* Si(111), with one OH on each top Si atom, recoil ejection of Si(OH) from the surface, kick along the outward normal to the group Si(OH) as a whole, which has 3 Si-Si bonds to the surface and whose Si lies 2.15 Å below the highest atom, 1.15 nm² cell at 0 K, one trajectory after a recoil of 7.871 eV: r²SCAN molecular dynamics max atomic displacement (slab atoms, at the time of Si(OH) escape) 1.02 Å